Simulation summary

[r²SCAN] AlAu4Cu2 [I4/mmm, No. 139], 197Au Mössbauer spectrum: quadrupole splitting (Au) = 1.66 mm/s, field gradient Vzz (Au) = 14.7 ×10²¹ V/m², field gradient's asymmetry (Au) = 0.60
[r²SCAN] Ba5Au [Cm], 197Au Mössbauer spectrum: quadrupole splitting (Au) = 1.77 mm/s, field gradient Vzz (Au) = 16.5 ×10²¹ V/m², field gradient's asymmetry (Au) = 0.27
[r²SCAN] IrO6PuSr [P-31c, No. 163], 193Ir Mössbauer spectrum: quadrupole splitting (Ir) = 3.66 mm/s, field gradient Vzz (Ir) = 22.2 ×10²¹ V/m², field gradient's asymmetry (Ir) = 0.64
[r²SCAN] Au2HfPd3 [Cmmm, No. 65], 197Au Mössbauer spectrum: quadrupole splitting (Au) = -1.15 mm/s, field gradient Vzz (Au) = -10.9 ×10²¹ V/m², field gradient's asymmetry (Au) = 0.04
[r²SCAN] AuF6Pt [C2/c, No. 15], 197Au Mössbauer spectrum: quadrupole splitting (Au) = 3.55 mm/s, field gradient Vzz (Au) = 31.9 ×10²¹ V/m², field gradient's asymmetry (Au) = 0.57
[r²SCAN] IrNiSc2 [P4/mmm, No. 123], 193Ir Mössbauer spectrum: quadrupole splitting (Ir) = 1.07 mm/s, field gradient Vzz (Ir) = 6.92 ×10²¹ V/m², field gradient's asymmetry (Ir) = 0.00
[r²SCAN] Cu2IrY2 [C2/c, No. 15], 193Ir Mössbauer spectrum: quadrupole splitting (Ir) = 3.04 mm/s, field gradient Vzz (Ir) = 19.3 ×10²¹ V/m², field gradient's asymmetry (Ir) = 0.37
[r²SCAN] AgPtAuF6 [P-31c], 197Au Mössbauer spectrum: quadrupole splitting (Au) = 0.85 mm/s, field gradient Vzz (Au) = 7.98 ×10²¹ V/m², field gradient's asymmetry (Au) = 0.00